First-principles data

Within HSE06 with spin-orbit coupling, ZnAl2SiP4 (Pc) is found to have a difference between the direct and fundamental band gaps (HSE06+SOC) of 0.12 eV and an Eg(HSE06) − Eg(HSE06+SOC) of 0.01 eV.
Within r2SCAN+rVV10, monoclinic LiAs3O4Cl2 (Pc) is found to have a computed bandgap of 3.18 eV.